Simulation summary

Q: What does r2SCAN give for NbPtGe in P21/m?
A: The energy of formation is -0.46 eV/atom.

Q: What does PBEsol give for monoclinic PbCO2Cl in C2/m (+1% biaxial strain in the (010) plane)?
A: The energy relative to the unstrained cell is 0.774 meV/atom and the mean in-plane stress, positive in tension is 0.739 GPa.

Q: What does AM05 give for MoP2 in C2/m?
A: The volume is 14.2 Å³/atom.

Q: What does r2SCAN give for Mg2CdZnS4 in R3m (remark: without LO-TO splitting)?
A: The top optical phonon is 405 cm-1.

Q: What does r2SCAN give for trigonal TiTa5C6 in P-3m1?
A: The density of states within about 0.4 eV of the Fermi level is 0.296 states/eV per atom.

Q: What does LDA give for rhombohedral Ba2OS in R-3m (remark: doubtful: it includes the strain energy of another functional's geometry)?
A: The energy of formation is -2.41 eV/atom.

Task: estimate the HISS result for tetragonal Ta3NbMo2 in P4/mmm (remark: doubtful: the k-mesh, or the interpolation on it, may be too coarse; without LO-TO splitting).
Answer: top optical phonon 249 cm-1

Q: What does LDA give for triclinic Ag4Pb2S2Te3Se in P1?
A: The volume is 28.4 Å³/atom.

Q: What does PBEsol give for Sc2CoIn in P4/mmm (-1.5% biaxial strain in the (100) plane)?
A: The volume is 17.9 Å³/atom.

Q: What does LDA give for tetragonal AlB2N2P in I-4m2?
A: The hole mass (harmonic mean over directions) is 0.395 m_e.

Task: estimate the PBEsol result for monoclinic Cd5SSeTe3 in Cm.
Answer: energy of formation -0.45 eV/atom

Q: What does r2SCAN give for Li2TiO3 in Imm2 (remark: doubtful)?
A: The mean electron mass is 1.03 m_e.